We ran r²SCAN+U on NaO3V (I41) and found that its net moment is 0.00 μB/atom.
We ran DFT-r2SCAN on CaO6Sr2Te (I4/m) and found that its net moment is 0.00 μB/atom.
When Al3CHf5 (P63/mcm) is calculated with DFT-r2SCAN, the net moment is 0.00 μB/atom.
We ran DFT-r2SCAN on Be2C3Ta2 (P63/mmc) (remark: the magnetic order is undecided) and found that its net moment is 0.10 μB/atom.
When Lu2NbO5(OH) (P2/c) is calculated with DFT-r2SCAN, the net moment is 0.00 μB/atom.
When As3RbZn4 (P4/mmm) is calculated with r²SCAN+rVV10, the net moment is 0.00 μB/atom.
When BiClO5Te2 (P4/mmm) is calculated with r²SCAN+rVV10, the net moment is 0.00 μB/atom.
When Mn2O12Y5 (C2/m) is calculated with DFT-PBE, the net moment is 0.26 μB/atom.
We ran DFT-r2SCAN on NaO4RbY2 (P2/m) and found that its net moment is 0.00 μB/atom.
When AgCl3Cs4 (Pm-3m) is calculated with r²SCAN+rVV10, the net moment is 0.00 μB/atom.
When B2MnO6V (R-3) is calculated with r²SCAN+U, the net moment is 0.00 μB/atom.
When CoNiSe2 (Cm) is calculated with DFT-r2SCAN, the net moment is 0.00 μB/atom.
When Sm3(BO3)S3 (P-1) is calculated with DFT-r2SCAN (remark: 4f moments left out), the net moment is 0.00 μB/atom.
When Ge2Hf3PRu3 (P-62m) is calculated with DFT-r2SCAN, the net moment is 0.00 μB/atom.
We ran DFT-PBE on F6KMoRb2 (Fm-3m) and found that its net moment is 0.00 μB/atom.
When BrF2Fe (C2221) is calculated with r²SCAN+U, the net moment is 0.00 μB/atom.